Computed values

## V2MoO8, sheet, +1% uniaxial strain along a shortest lattice vector
DFT (PBEsol) results
directionally averaged hole effective mass (harmonic mean): 6.642 m_0

## BiNbO$_{4}$ (P2/m), cell parameters taken from BiVO$_{4}$
DFT (PBEsol) results
calculated bandgap: 0.83 eV
observed: unstrained BiNbO4 (phase not stated): band gap = 3.5 eV

## ordered In$_{1.5}$Ga$_{0.5}$AsBi (R3m)
PET-OMAD-S (machine-learned potential) results
V/N: 31.4 Å³/atom

## CrHfN$_{2}$ (P$\bar{6}$m2)
DFT (PBE) results
V/N: 10.1 Å³/atom

## Bi$_{2}$NPSr$_{4}$ (Amm2)
r2SCAN+D3(BJ) results
remark: doubtful
near-Fermi-level density of states (DOS, window half-width ≈ 0.2 eV): 0.276 states/eV per atom

## GeCrTe3, sheet
r2SCAN meta-GGA results
net magnetization: 0.60 μ_B/atom

## Se (P3$_{1}$21)
vdW-DF-cx results
elastic tensor component C$_{33}$: 102.1 GPa
elastic tensor component C$_{44}$: 40.28 GPa
isotropic Poisson ratio (VRH): 0.233
longitudinal sound speed in the polycrystalline material: 3.298 km/s
shear sound speed (polycrystalline): 1.946 km/s
Debye temperature from elastic constants: 221.8 K
observed: Se (amorphous): Poisson's ratio = 0.322 (293 K), longitudinal speed of sound = 1.84 km/s (290 K), transverse speed of sound = 0.96 km/s (290 K); Se (trigonal, P3121): Debye temperature = 151 K (measured at about half the Debye temperature)

## La$_{3}$Mn$_{4}$Si$_{4}$Y (P4mm)
DFT (PBE) results
a: 3.975 Å
length of lattice vector c: 15.53 Å